Computed values

We ran r2SCAN+rVV10 on OsCl2F2 in Cmmm and found that its Néel point is 67 K, its magnetic ordering temperature in the mean-field approximation is 160 K, its θ_CW is -201 K, its total magnon bandwidth W_mag is 45 meV, its fastest spin-wave speed is 24 km/s and its spin-wave velocity along the slowest direction is 7.6 km/s.